DFT results

formula	case	method	remark	result
low-density amorphous InGaZnO₄ (5.53 g/cm³)	O atom (bonded to 2 In and 1 Zn; 3.31 Å from the defect) at an O vacancy (charge 0; the missing O was bonded to 3 In; nearest metals In at 1.8 Å, In at 2.3 Å, In at 2.3 Å, Ga at 3.6 Å and Zn at 3.6 Å)	DFT (r2SCAN)	not checked against measurements; a learned potential made the glass; with the core hole its sign may differ	initial-state contribution to the O 1s binding energy shift from the average over O atoms in the defect-free film -0.11 eV; ΔEB(O 1s, initial state) with respect to the same site in the defect-free cell 0.12 eV
α-cristobalite SiO2(101) with 4.9 single silanols per nm²	ordered monolayer of the silanetriol C7H10O3Si (O-H* + R-Si(OH)3 → O-Si(OH)2R* + H2O, R = benzyl), 4.9 molecules per nm², 2 per cell	optB88-vdW on rev-vdW-DF2 geometries	not checked against measurements; the silanes aren't cross-linked	energy of reaction per attached molecule starting from the unfunctionalised substrate and the gas (negative if downhill) -1.18 eV